Calculated properties

Task: estimate the HSE06 hybrid DFT result for Au6In5Bi (R32, no. 155) (+3% [1-100] uniaxial strain).
Answer: density of states within about 0.4 eV of the Fermi level 0.315 states/eV per atom, energy relative to the unstrained cell 1.981 meV/atom and uniaxial stress, positive in tension 1.210 GPa

Q: What does r2SCAN meta-GGA give for UCd2O5 (C2/c, no. 15) (+2% isotropic strain within the (001) plane) (remark: doubtful: two programs disagree under PBEsol)?
A: The lattice constant b is 5.476 Å and the longest distance from Cd to its first shell of neighbours is 2.446 Å.

Q: What does PBEsol+DMFT give for KVS2O8 (C2/m, no. 12)?
A: The largest lasting moment of a d shell in the paramagnet is 1.969 μB and the largest instantaneous moment of a d shell is 2.151 μB.

Task: estimate the DFT-LDA result for Sc2PtAl4Pb2 (I4/mmm) (remark: doubtful: it includes the strain energy of another functional's geometry).
Answer: formation energy -0.52 eV per atom

Task: estimate the optB88-vdW result for ZnAs2F12 (P-1) (at 3 GPa).
Answer: mean electron effective mass 0.73 electron masses

Task: estimate the SCAN+rVV10 result for Sr3RuFe2O9 (P-3m1, no. 164).
Answer: net magnetic moment 0.73 μB per atom

Task: estimate the SevenNet-0 (machine-learned potential) result for Ba4CuPdSi6 (Fmm2).
Answer: bulk modulus 51 GPa

Task: estimate the r2SCAN meta-GGA result for Pt3Ir2Al (Cmmm, no. 65).
Answer: calculated band gap 0.00 eV

Task: estimate the mBEEF result for PdAuSb2 (P-3m1).
Answer: formation energy -0.40 eV per atom

Task: estimate the DFT (PBEsol) result for CaLaAg (I4mm, no. 107) (fixed CaLaZn cell).
Answer: elastic constant C13 30.29 GPa, elastic constant C33 49.91 GPa, elastic constant C44 23.62 GPa, Poisson's ratio (Hill average) 0.294, longitudinal speed of sound in a polycrystal 3.327 km/s and transverse speed of sound in a polycrystal 1.798 km/s

Q: What does WC give for K2Cu3Br5 (C2/m, no. 12)?
A: The mean electron effective mass is 0.29 electron masses.

Q: What does r2SCAN meta-GGA give for Ba3ZnAs2O (P4/mmm) (at 0.5 GPa)?
A: The lattice constant a is 4.640 Å, the lattice constant c is 10.66 Å, the density is 4.652 g/cm³, the mean distance to the nearest neighbour is 2.523 Å, the shortest distance from As to its first shell of neighbours is 2.270 Å and the longest distance from As to its first shell of neighbours is 2.270 Å.

Q: What does EAM (force field) give for Ta4W5 (P-3m1, no. 164) (remark: without LO-TO splitting)?
A: The highest zone-center phonon frequency is 187 cm⁻¹.

Q: What does PBEsol+DMFT give for Hf2VSe4Te2 (P3m1, no. 156) (fixed Mo2VSe4Te2 cell)?
A: The largest lasting moment of a d shell in the paramagnet is 0.853 μB, the largest instantaneous moment of a d shell is 2.053 μB and the mass enhancement of the quasiparticles is 1.511.

Task: estimate the DFT (PBEsol) result for ordered Cd0.75Hg0.25S0.5Se0.5 (R-3m, no. 166).
Answer: formation energy -0.39 eV per atom

Q: What does DFT (PBEsol) give for ordered Hg0.25Zn0.75S (P3m1, no. 156) (-1% isotropic strain within the (0001) plane)?
A: The mean electron effective mass is 0.13 electron masses.